Computed values

Zn2SnGeSb4 [I-4, #82] by DFT (r2SCAN) → G-modulus 29 GPa, modulus of elasticity 73 GPa
RbTlO2 [R-3m, #166] by DFT (r2SCAN) → G-modulus 29 GPa, modulus of elasticity 77 GPa
Ti2Ge [I4/mcm, #140] by DFT (r2SCAN) → G-modulus 100 GPa, modulus of elasticity 242 GPa
B1 LaSe by DFT-PBEsol → G-modulus 34 GPa, modulus of elasticity 90 GPa
PbMn4O8 [C2/m, #12] by r²SCAN+U → G-modulus 44 GPa, modulus of elasticity 113 GPa
Y4SbTe3 [Pm-3m, #221] by r²SCAN+rVV10 → G-modulus 33 GPa, modulus of elasticity 86 GPa
Sr4Nb25O40 [P2/m, #10] by DFT (r2SCAN) → G-modulus 81 GPa, modulus of elasticity 212 GPa
Sc2TaCo3 [P-3m1, #164] by r²SCAN+rVV10 → G-modulus 83 GPa, modulus of elasticity 210 GPa
Ba4SrBi3O12 [Im-3m, #229] by DFT (r2SCAN) → G-modulus 60 GPa, modulus of elasticity 152 GPa
tetragonal TlInTe2 [I4/mcm, #140] by DFT (r2SCAN) → G-modulus 13 GPa, modulus of elasticity 33 GPa
Na2AuSb [Cmcm, #63] by DFT (r2SCAN) → G-modulus 15 GPa, modulus of elasticity 38 GPa
TaPt [Pmma, #51] by DFT (r2SCAN) → G-modulus 113 GPa, modulus of elasticity 297 GPa
Ba2GaGeN [P21/m, #11] by r²SCAN+rVV10 → G-modulus 26 GPa, modulus of elasticity 65 GPa
BaLaNb2O6 [P4/mmm, #123] by DFT-PBEsol → G-modulus 57 GPa, modulus of elasticity 157 GPa
Pd2ThO4 [I41/a, #88] by DFT (r2SCAN) → G-modulus 56.4 GPa, modulus of elasticity 154 GPa
cobalt blue (CoAl2O4) by DFT (r2SCAN) → G-modulus 99 GPa, modulus of elasticity 256 GPa [measured: Young's modulus = 285 GPa (ceramic, 298 K, extrapolated to zero porosity)]
Fe5Ga3Ge2 [Cmcm, #63] by DFT (r2SCAN) → G-modulus 69 GPa, modulus of elasticity 174 GPa
Mg5CdO6 [P-3m1, #164] by DFT (r2SCAN) → G-modulus 109 GPa, modulus of elasticity 267 GPa
LaCuSb2 [P4/nmm, #129] by DFT (r2SCAN) → G-modulus 28 GPa, modulus of elasticity 74 GPa
Cu2Al2SeS3 [C2, #5] by DFT (r2SCAN) → G-modulus 36 GPa, modulus of elasticity 95 GPa
Mo3N2 [R-3m, #166] by DFT (r2SCAN) → G-modulus 154 GPa, modulus of elasticity 401 GPa
rock-salt ScAs [Fm-3m, #225] by DFT-PBEsol → G-modulus 57 GPa, modulus of elasticity 143 GPa
A15 Ta3Sb by DFT (r2SCAN) → G-modulus 92 GPa, modulus of elasticity 238 GPa
NaSrHg [Pnma] by r²SCAN+rVV10 → G-modulus 9 GPa, modulus of elasticity 24 GPa